First-principles data

Formula  Symmetry  Functional  Formation energy from the elements [eV/atom]
trigonal Ge₃Si₄Sn₅  P3m1, No. 156  r²SCAN  0.16